Calculated properties

| compound | symmetry | system | method | remark | result |
|---|---|---|---|---|---|
| Co2NiAl | Fm-3m, no. 225 | ε_[111] = -0.8%, uniaxial | SCAN | - | average DOS within approximately ±0.2 eV of the Fermi level 0.314 states/eV per atom; mean Fermi velocity ⟨vF⟩ 5.193 10⁵ m/s; spin polarisation in the vicinity of the Fermi level 24.60 %; maximum site-projected spin moment 1.240 μ_B |
| Ti2RhAl3 | Cmmm, no. 65 | - | MACE-MPA-0 (machine-learned potential) | - | cell volume per atom 15.2 Å3/atom |
| V6RhPd | Pm-3, no. 200 | - | DFT (r2SCAN) | - | cell volume per atom 13.5 Å3/atom |
| Ba2TiTaO6 | Fm-3m | - | DFT-PBEsol | without LO-TO splitting | highest phonon wavenumber at q = 0 (without LO–TO splitting) 746 cm^-1 |